Calculated properties

crystal & space group & case & method & defect formation energy [eV] \\
\hline
tetragonal NaBiF2Br2 & P4mm, no. 99 & neutral sodium monovacancy, +2% biaxial (001) strain, 24-atom supercell, elemental reference states & DFT-PBE & 4.29 \\
Hf3ZrO8 & P-4m2 & neutral Hf vacancy (site 2 of 2), 48-atom cell, from the pure elements & PET-OMat-S (machine-learned potential) & 16.14 \\
tetragonal Ga2SbAs & P-4m2, no. 115 & neutral antimony on the arsenic site, 32-atom supercell, referenced to the pure elements & SevenNet-0 (machine-learned potential) & 0.43 \\
fluorite-type Al2Cu & Fm-3m & neutral Al vacancy, 24-atom cell, Al-rich & MACE-MPA-0 (machine-learned potential) & 1.76 \\